Q: What does PET-OMAD-S (machine-learned potential) give for tetragonal ordered MgS0.8Se0.2 [#139]?
A: The cell volume per atom is 18.0 A^3/atom.

Task: estimate the DFT-HSE06 result for triclinic Ti3CO8 [#1].
Answer: cell volume per atom 19.2 A^3/atom